aqueous conversion of [Ru(CH2N5)(CH3N5)(OH)2(H2O)2] (octahedral, doublet, ligand bound by 2 ring N, protonated at ring N) to [Ru(CH2N5)2(OH)(H2O)3] (octahedral, doublet, ligand bound by 2 ring N), balanced by liquid water; ligand, in any protonation state: 5-aminotetrazolate by r2SCAN-D4/SMD//B3LYP-D4 with no outer waters (remark: not checked against measurements) → ΔG°(25 °C) 12.8 kJ mol⁻¹
aqueous conversion of [Ca(C2O4)(OH)(H2O)6]⁻ (distorted dodecahedral, singlet, ligand bound by 1 carboxyl O) to [Ca(C2O4)(OH)(H2O)4]⁻ (capped trigonal prismatic, singlet, ligand bound by 2 carboxyl O), balanced by liquid water; ligand, in any protonation state: oxalate by r2SCAN-D4/SMD//B3LYP-D4 with no outer waters (remark: not checked against measurements) → ΔG°(25 °C) -14.1 kJ mol⁻¹